[HSE06 hybrid DFT] rhombohedral ZrPbN2 in R-3m, in the CaZrN2 lattice: computed electronic band gap = 0.64 eV
[BEEF-vdW] rhombohedral IrZnCl6 in R-3: computed electronic band gap = 0.00 eV